Calculated properties

| formula | method | remark | energy of the substitutional Hf above the most stable state of Hf there [eV] | energy of the pair of substitutional Hf and a vacancy on Rh sites above the most stable state of Hf there [eV] |
|---|---|---|---|---|
| Hf diffusion in bulk Rh | PBEsol | the same calculation in r2SCAN missed its lab check | 0.00 | 1.91 |